First-principles data

We ran SCAN on Ga3AlN2P2 in Cm (+1.5% uniaxial strain along [010], other dimensions held) and found that its calculated band gap is 0.48 eV.